{"compound": "TiPt5Si", "space_group": "P4/mmm", "system": "neutral vacant Pt site (VPt)", "method": "r2SCAN with the RPA's correction", "V_Pt formation energy (RPA-corrected) [eV]": 1.96}